DFT results

Q: What does r2SCAN give for Mg6NiAg5 (Immm)?
A: The R(450 nm) is 79 %, the R(550 nm) is 74 %, the R(633 nm) is 68 % and the R(650 nm) is 68 %.

Task: estimate the r2SCAN result for LaSi10 (P63/mmc, #194).
Answer: R(450 nm) 65 %, R(550 nm) 68 %, R(633 nm) 67 % and R(650 nm) 67 %